DFT results

According to BEEF-vdW, θ-Al2Cu (I4/mcm) (+2.4% biaxial strain in the (100) plane, other dimensions held) has a near-Fermi-level density of states (DOS, window half-width ≈ 0.2 eV) of 0.353 states/eV per atom. According to PBEsol, Ba2Pd2Al (Fdd2) has a near-Fermi-level density of states (DOS, window half-width ≈ 0.2 eV) of 0.683 states/eV per atom. According to TASK, MgHg2Pb2Se5 (I-4m2) has a calculated band gap of 1.49 eV. According to MACE-MPA-0 (machine-learned potential), LuNiSi (I41md) has a formation energy of -0.79 eV/atom.